At the OFR2 level, AlCaSr$_2$ in #123 shows an electronic DOS in a window of about ±0.2 eV centered on the Fermi energy of 0.786 states/eV per atom and an average band velocity magnitude at E$_F$ of 3.593 10⁵ m/s.
According to HSE06, Cd3Al2O6 in I4/mmm (at 6 GPa) (remark: doubtful: two programs disagree under PBEsol) has a lattice constant c of 18.51 Å.
According to r2SCAN, Ga$_2$Au$_2$ScLa in #12 has an electronic DOS in a window of about ±0.4 eV centered on the Fermi energy of 0.469 states/eV per atom and a frequency of the highest optical mode at Γ in the computed cell of 238.3 cm-1.
According to PBEsol, FeVO$_3$ in #161 (remark: doubtful) has a heat of formation of -1.86 eV/atom.
According to MS-PBEl, WZrS$_2$Te$_2$ in #156 has an electronic DOS in a window of about ±0.2 eV centered on the Fermi energy of 0.336 states/eV per atom.
According to PBEsol, ScSb$_2$O$_4$Cl in #123 has a lowest optical phonon frequency at Γ (imaginary shown as negative) of 71.56 cm-1, a ⟨ε$_∞$⟩ of 6.669, a mean phonon thermal conductivity κ$_{ph}$ at a temperature of 300 K of 4.946 W/(m K), a phonon thermal conductivity perpendicular to the c-axis at 300 K of 6.634 W/(m K), a κ$_L$ along the c axis at 300 K of 1.570 W/(m K) and a mean κ$_{lat}$ of the monoisotopic crystal at T = 300 K of 4.971 W/(m K).
According to PET-OMat-S (machine-learned potential), RuSc$_2$Mg$_3$ in #123 has a V/N of 21.2 A^3/atom.
At the AM05 level, Al$_4$InCuY in #123 (remark: doubtful: it includes the strain energy of another functional's geometry) shows a heat of formation of -0.23 eV/atom.